Calculated properties

Ni$_3$AlH (space group Pm$\bar{3}$m) | r2SCAN | formation enthalpy: -0.4 eV/atom
MgHSI (space group P63mc) | r²SCAN+rVV10 | formation enthalpy: -0.9 eV/atom
La$_3$Re$_5$Si$_7$ (space group Pmm2) | r2SCAN | formation enthalpy: -0.5 eV/atom
Zn2SiSe4 (space group I-42m) | HSE06 | formation enthalpy: -0.7 eV/atom